First-principles data

MnSi (P63/mmc, #194) by SCAN => total magnetic moment per atom 1.47 μB per atom; vs expt.: MnSi (P213): saturation moment per atom 0.2 μB (below Curie temperature)
CdZn3S2Se2 (P3m1, #156), +2.4% uniaxial deformation along [1-100], cell otherwise fixed by r²SCAN0 => calculated E_gap 2.68 eV
TaNb3P4 (Pmmm) by MACE-MPA-0 (machine-learned potential) => softest optical mode frequency at q = 0 (negative if unstable) -118.3 1/cm
CSi3 (P-4m2) by LDA (remark: without LO-TO splitting) => maximum zone-center phonon frequency (no LO-TO splitting) 633 1/cm
K10N3Cl (P-6m2) by revPBE+D3(BJ) (remark: doubtful: it includes the strain energy of another functional's geometry) => heat of formation 0.14 eV per atom
β-MnO2, +1% [001] uniaxial strain by PBEsol => a-axis length 4.363 Å, lattice constant c 2.860 Å, density ρ 5.303 g/cm³, average nearest-neighbor distance ⟨d_NN⟩ 1.873 Å, shortest Mn–neighbor distance in the first coordination shell 1.873 Å, longest Mn–neighbour distance in the first coordination sphere 1.876 Å; vs expt.: unstrained MnO2 (pyrolusite (β), P42/mnm): density 5.06 g/cm³ (pure material); unstrained MnO2 (pyrolusite, P42/mnm): a = 4.388, c = 2.865 Å (298 K, X-ray diffraction)
Ga3PAs2 (Cc), +0.75% biaxial strain in the (010) plane by GLLB-SC => calculated minimum vertical band gap 1.452 eV
YSc2InN4 (Cccm, #66) by PBE => V/N 12.8 A^3/atom
double perovskite Cs2AgAsBr6 by HSE06@PBE => calculated E_gap 1.42 eV
zinc-blende CdS (F-43m), -1.5% biaxial strain in the (110) plane, other dimensions held by PBEsol => average nearest-neighbor distance ⟨d_NN⟩ 2.500 Å, shortest Cd–neighbor distance in the first coordination shell 2.500 Å, longest Cd–neighbour distance in the first coordination sphere 2.501 Å
InGaPAs (R3m), +2% biaxial strain in the (0001) plane by PBE => a-axis length 4.224 Å, lattice constant c 20.09 Å, density ρ 4.661 g/cm³, average nearest-neighbor distance ⟨d_NN⟩ 2.479 Å, shortest Ga–neighbor distance in the first coordination shell 2.386 Å, longest Ga–neighbour distance in the first coordination sphere 2.559 Å
AuCu3Sn4 (P2/m, #10) by PBEsol => shortest Au–neighbor distance in the first coordination shell 2.559 Å, longest Au–neighbour distance in the first coordination sphere 2.813 Å